C on As's site next to a vacancy of B in cubic BAs in F-43m (charge -1, C3v symmetry) was studied in HSE06 at r²SCAN's lattice (remark: the ground state's spin is unsure; another spin is lower in r2SCAN), where its C–B separation averaged over 3 neighbours of the defect's carbon atom (64-site supercell, single-k-point sampling) equals 1.636 Å.